Simulation summary

When ε-nickel nitride is calculated with DFT (LDA), the density of states within about 0.2 eV of the Fermi level is 0.597 states/eV per atom. We ran DFT (r2SCAN) on ZrMnAu₄ (#12) and found that its density of states within about 0.2 eV of the Fermi level is 0.357 states/eV per atom, its spin polarisation near the Fermi level is 15.25 % and its largest spin moment on one atom is 4.371 μB. We ran rev-vdW-DF2 on HfTi₂Te₆ (#162) (under biaxial strain of -3% in the (0001) plane, other dimensions fixed) and found that its density of states within about 0.2 eV of the Fermi level is 0.486 states/eV per atom. We ran TM on fluorite-type platinum dialuminide and found that its density of states within about 0.2 eV of the Fermi level is 0.396 states/eV per atom and its mean Fermi velocity is 9.882 10⁵ m/s. When CaZnGeH (#129) (same cell size and shape as CaNiGeH) is calculated with SCAN, the density of states within about 0.2 eV of the Fermi level is 0.239 states/eV per atom. When ScAlSi (#139) is calculated with DFT (LDA), the density of states within about 0.2 eV of the Fermi level is 0.409 states/eV per atom. When ZnPt₅ (#12) is calculated with AM05, the density of states within about 0.2 eV of the Fermi level is 1.056 states/eV per atom. When YScC (#10) is calculated with SCAN, the density of states within about 0.2 eV of the Fermi level is 0.762 states/eV per atom. We ran hybrid DFT (HSE06) on ZrTi₂N (#65) and found that its density of states within about 0.2 eV of the Fermi level is 0.285 states/eV per atom and its mean Fermi velocity is 4.934 10⁵ m/s. When Y4ZrCu (P4/mmm) is calculated with vdW-DF2, the density of states within about 0.2 eV of the Fermi level is 1.328 states/eV per atom. When V4Pd (Fmmm) is calculated with PBEsol+SOC, the density of states within about 0.2 eV of the Fermi level is 1.210 states/eV per atom. We ran LDA (VWN) on ordered Ba₀.₅Ca₁.₅Zn (#99) and found that its density of states within about 0.2 eV of the Fermi level is 0.858 states/eV per atom.